Crystal & Symmetry & Case & Method & WF [eV] \\
\hline
Ti7Ni6 & R-3m & (10-11) surface, 12.3 Å film & HSE06 hybrid DFT & 3.90 \\